1. CaGa2Se4 (P-42m): PBEsol+D3(BJ) calculated minimum vertical band gap 1.236 eV
2. orthorhombic Mo2PtPd3 (No. 25): r2SCAN electronic DOS in a window of about ±0.2 eV centered on the Fermi energy 0.642 states/eV per atom
3. hexagonal LaRhP (No. 187): HSE03+SOC calculated E_gap 0.00 eV; vs expt.: LaRhP (I41md): band gap = 0 eV (a metal, no gap)
4. triclinic MnCr2S4 (No. 2): PBEsol+SOC total magnetic moment per atom 0.00 μ_B/atom; vs expt.: MnCr2S4 (spinel, Fd-3m): saturation moment per atom = 0.171 μB (canted Yafet-Kittel spin structure)